Calculated properties

* cubic Nb (Im-3m, No. 229), B interstitial at the 1/2⟨111⟩ edge dislocation, Burgers vector 1/2⟨111⟩, line along ⟨112⟩, glide plane (110), one defect per 8.0 Å of line: DFT (PBEsol) d_NN(B) in the bulk 2.11 Å, Löwdin atomic charge on B (bulk) -0.76 e